First-principles data

Crystal & Theory & Remark & Result \\
\hline
F diffusion within the Σ5 symmetric tilt grain boundary with (310) boundary plane and [001] tilt axis in fcc Rh & PBEsol & the same calculation in r2SCAN missed its lab check & activation energy for diffusion along [001] (including any defect formation energy) 1.61 eV; activation energy for diffusion along [1$\bar{3}$0] (including any defect formation energy) 1.05 eV; change in diffusion activation energy from bulk to boundary (direction of lowest activation energy) -1.42 eV; Q$_{gb}$,min − Q$_{bulk}$ + E$_{seg}$ -2.98 eV \\
Ti diffusing along the (11$\bar{2}$4)[1$\bar{1}$00] STGB of hcp Ru & RPBE & the same calculation in r2SCAN missed its lab check & activation energy for diffusion along [1$\bar{1}$00] (including any defect formation energy) 2.74 eV; activation energy for diffusion along [22$\bar{4}$$\bar{3}$] (including any defect formation energy) 2.59 eV; change in diffusion activation energy from bulk to boundary (direction of lowest activation energy) -2.13 eV; Q$_{gb}$,min − Q$_{bulk}$ + E$_{seg}$ -2.51 eV \\
Ti diffusion along the Σ5 (001) twist grain boundary in fcc Ir & PBEsol & the same calculation in r2SCAN missed its lab check & activation energy for diffusion along [310] (including any defect formation energy) 2.85 eV; activation energy for diffusion along [$\bar{1}$30] (including any defect formation energy) 2.86 eV; change in diffusion activation energy from bulk to boundary (direction of lowest activation energy) -1.95 eV; Q$_{gb}$,min − Q$_{bulk}$ + E$_{seg}$ -2.13 eV \\